First-principles data

A C atom (bonded to 2 F and C) of intact adsorbed hexafluorobutadiene on TiSi2(001) (Strukturbericht C54, clean surface) (coverage 0.64 per nm²) was studied in r²SCAN ΔSCF on r²SCAN+rVV10 geometries (remark: not checked against measurements; the thin slab distorts; the surface is metastable, as it has a lower form; at best metastable, as a reacted form is lower), where its C 1s core-level shift (CLS) referenced to C with 2 F and one C as neighbors in the free C4F6 molecule, with the surface's pre-adsorption work function added equals -3.19 eV, its initial-state (IS) contribution to the C 1s core-electron binding energy (CEBE) shift from C coordinated by 2 F and one C in gaseous C4F6, corrected by adding the adsorbate-free substrate's work function equals 0.34 eV and its final-state contribution to the C 1s core-level shift relative to C bonded to 2 F and C in gas-phase C4F6 after adding the work function of the adsorbate-free surface equals -3.53 eV.

Within HSE06 ΔSCF on r²SCAN+rVV10 geometries, a C atom (bonded to 2 H and 2 C; one of 2 alike) of intact adsorbed butanal on OH-terminated m-HfO2(-111) (terminal OH: 2.3 nm⁻², bridging OH: 2.3 nm⁻²) (coverage 0.76 per nm²) (remark: not checked against measurements; a bond of the surface opens) is found to have a core-level C 1s binding-energy shift (relative to C bonded to 2 H and 2 C in gaseous butanal, 1.52 and 1.52 Å from its heavy neighbours) of -1.19 eV.

An added C atom (bonded to 4 C at 1.66 to 1.67 Å; 6.4 Å into the 4H-SiC from the interface at the C face (000-1) of 4H-SiC) at C on Si's site (charge 0; 6.4 Å into the 4H-SiC from the interface at the C face (000-1) of 4H-SiC) in a stack of SiO2 on the basal planes of 4H-SiC was studied in HSE06 ΔSCF (remark: atoms' shifts narrowly missed their lab check; one small model of the interface), where its C 1s XPS chemical shift from the mean binding energy in the defect-free 4H-SiC interior equals 3.45 eV.

Within RPBE ΔSCF on r²SCAN+rVV10 geometries, a C atom (bonded to 3 H and N; one of 6 alike) of intact adsorbed Al(NMe2)3 on clean Ru(0001) (coverage 0.99 per nm²) (remark: not checked against measurements) is found to have a core-level C 1s binding-energy shift (relative to C bonded to 3 H and N in gaseous Al(NMe2)3, after adding the adsorbate-free surface's work function) of -0.71 eV.

A C atom (in C8H24N4Ta; bonded to 3 H and N; C-N 1.46 Å) of reacted Ta(NMe2)5 (split into C8H24N4Ta (on W) and C2H6N (on W)) on clean W(110) (coverage 0.88 per nm²) was studied in r²SCAN ΔSCF on r²SCAN+rVV10 geometries (remark: not checked against measurements; other products may be lower), where its C 1s binding energy shift relative to C bonded to 3 H and N in gas-phase Ta(NMe2)5, with the work function of the adsorbate-free surface added equals -0.10 eV, its initial-state part of the C 1s shift (relative to C bonded to 3 H and N in gaseous Ta(NMe2)5, after adding the adsorbate-free surface's work function) equals 2.61 eV and its final-state (screening) part of the C 1s shift (relative to C bonded to 3 H and N in gaseous Ta(NMe2)5, after adding the adsorbate-free surface's work function) equals -2.71 eV.

A C atom (bonded to 3 H and Si; one of 3 alike) of intact adsorbed SiMe3F on amorphous Al2O3 bearing 7.2 OH groups per square nanometer (coverage 0.90 per nm²) was studied in r²SCAN ΔSCF on r²SCAN+rVV10 geometries (remark: not checked against measurements; one small patch, and a learned potential made the glass; the surface is metastable, as it has a lower form), where its core-level C 1s binding-energy shift (relative to C bonded to 3 H and Si in gaseous SiMe3F) equals -0.18 eV, its initial-state part of the C 1s shift (relative to C bonded to 3 H and Si in gaseous SiMe3F) equals 0.71 eV and its final-state (screening) part of the C 1s shift (relative to C bonded to 3 H and Si in gaseous SiMe3F) equals -0.89 eV.

Within HSE06 ΔSCF on r²SCAN+rVV10 geometries, a C atom (in a molecule with no bond to the surface; bonded to 3 H and Si; one of 3 alike) of intact adsorbed trimethyl(pyrrolidino)silane on α-cristobalite SiO2(101) with 4.9 single silanols per nm² (coverage 0.61 per nm²) (remark: not checked against measurements) is found to have a core-level C 1s binding-energy shift (relative to C bonded to 3 H and Si in gaseous SiMe3(NC4H8)) of 0.00 eV.

The nitrogen-carbon pair (N_Si–C_Si) in c-elemental silicon (charge -1, atom: C with 3 Si at 1.86 to 1.87 Å, part of the defect) was studied in r²SCAN ΔSCF (remark: such values missed their lab check; one k-point can split like atoms by about 0.3 eV), where its C 1s XPS chemical shift vs. C on the Si site (q = 0) equals -2.15 eV, its initial-state component of the C 1s XPS chemical shift, referenced to carbon substituting for silicon in the 0 charge state equals -2.07 eV and its core-hole screening contribution to the C 1s binding-energy shift with respect to substitutional C_Si with charge 0 equals -0.08 eV.

Within r²SCAN ΔSCF on r²SCAN+rVV10 geometries, a C atom (bonded to H, 2 C and Mo, and to Mo of the surface; C-C 1.43 to 1.48 Å, C-Mo 2.24 Å, C-surface Mo 2.32 Å) of intact adsorbed Mo(C6H6)2 on clean Mo(110) (coverage 0.89 per nm²) (remark: not checked against measurements; partly dissociated, with a bond stretched by over 18%; at best metastable, as a reacted form is lower) is found to have a core-level C 1s binding-energy shift (relative to C bonded to H, 2 C and Mo in gaseous Mo(C6H6)2, after adding the adsorbate-free surface's work function) of -0.63 eV, an initial-state part of the C 1s shift (relative to C bonded to H, 2 C and Mo in gaseous Mo(C6H6)2, after adding the adsorbate-free surface's work function) of 1.95 eV and a final-state (screening) part of the C 1s shift (relative to C bonded to H, 2 C and Mo in gaseous Mo(C6H6)2, after adding the adsorbate-free surface's work function) of -2.58 eV.

Within PBEsol ΔSCF on r²SCAN+rVV10 geometries, a C atom (bonded to 3 H and C) of intact adsorbed Pt(MeCp)Me3 on O-covered Ir(111) (0.25 ML, fcc sites, 2×2) (coverage 0.98 per nm²) (remark: not checked against measurements) is found to have a core-level C 1s binding-energy shift (relative to C bonded to 3 H and C in gaseous Pt(MeCp)Me3, after adding the adsorbate-free surface's work function) of -0.02 eV.

Within PBEsol ΔSCF on r²SCAN+rVV10 geometries, a C atom (in CH3; bonded to 3 H, and to Si of the surface) of reacted SiMe3(NMe2) (split into C4H11NSi (on N and Si), H (on N) and CH3 (on Si)) on bare (0001)-oriented β-Si3N4 surface (coverage 0.67 per nm²) (remark: not checked against measurements; the surface is metastable, as it has a lower form; other products may be lower) is found to have a C 1s binding energy shift vs. C bound to 3 H and Si in gas-phase DMATMS of -0.47 eV.

A C atom (in C6H6N; bonded to N and 2 C) of the adsorbed product of the step OH* + aniline → NHPh* + H2O on hydroxylated anatase TiO2(001), with 4.7 terminal OH per nm² (coverage 0.78 per nm²) was studied in PBEsol ΔSCF on r²SCAN+rVV10 geometries (remark: not checked against measurements; the real surface's full reconstruction is left out; the product may have lower forms), where its C 1s binding energy shift vs. C bound to N and 2 C in gaseous aniline equals -0.67 eV.